ordered Ga0.2Al0.8P in Imm2 was studied in r2SCAN, where its electron DOS mass mde equals 0.80 m_e, its conduction band effective density of states Nc at 300 K equals 1.8e+19 cm^-3, its CB1–CB2 separation equals 0.19 eV, its mh* equals 0.57 m_e, its density of states effective mass of holes equals 1.9 m_e and its effective density of states at the valence band edge at 300 K equals 6.7e+19 cm^-3.